First-principles data

| Formula | Symmetry | Method | Remark | Frequency of the lowest Γ-point optical mode (negative values denote imaginary frequencies) [1/cm] |
|---|---|---|---|---|
| Cr4Cd2CAs | P-3m1 | PET-OMat-S (machine-learned potential) | not the ground state; doubtful: it relaxed to a cell whose proportions differ from the given one's by over 8% | 54.08 |